Sr2ZnO2ClBr in I4mm; PBEsol+U; average high-frequency dielectric constant: 3.895; mean long-wavelength refractive index: 1.974; signed birefringence (n_ε − n_ω): 0.004
Si2CGe in P6_3mc, (0001) plane strained biaxially by -2.25%, remaining dimensions unchanged; r2SCAN meta-GGA; avg. NN distance r_NN: 2.017 Å; minimum first-shell distance around Si: 1.903 Å; maximum first-shell bond length around silicon: 2.022 Å
Zr3GeO8 in P-43m; GGA-PBEsol; formation energy per atom: -3.1 eV/atom
Ti2GaSb3 in P-4m2; r2SCAN meta-GGA; ρ: 7.239 g/cm^3; avg. NN distance r_NN: 2.825 Å; lattice constant a: 3.820 Å; c: 8.342 Å; Ti-site bond length averaged over the 9 nearest neighbours: 2.899 Å